Task: estimate the PBEsol+D3(BJ) result for RbKHgTe (I-4m2).
Answer: calculated E_gap 1.85 eV

Task: estimate the r2SCAN result for MgPbF6 (No. 148) (on the lattice of CdPbF6).
Answer: calculated E_gap 3.65 eV

Task: estimate the DD-PBE0 result for wurtzite AlAs (-2.4% uniaxial strain along [0001]).
Answer: calculated E_gap 2.09 eV
Experimentally, unstrained AlAs (F-43m) has a band gap of 2.17 eV (298 K).

Task: estimate the r2SCAN result for Cd5S3Se2 (No. 160).
Answer: calculated E_gap 1.13 eV